DFT results

At the PBE0-D3(BJ)//ωB97X-D3(BJ) level, gaseous ZnEt(NiPr2) (name: (diisopropylamido)(ethyl)zinc) (remark: not checked against measurements; the ion is at best metastable) shows an adiabatic electron affinity of -0.37 eV and an anion vertical detachment energy of 0.41 eV. According to r2SCAN + Landauer transport, the Σ19 (532)[-111] symmetric tilt grain boundary in fcc Al (remark: this method missed its lab check) has a specific resistance of 0.351 fΩ m², a mean electron reflection probability of 33.1 % and a Landauer conductance per area of 0.9420 ×10¹⁵ S/m².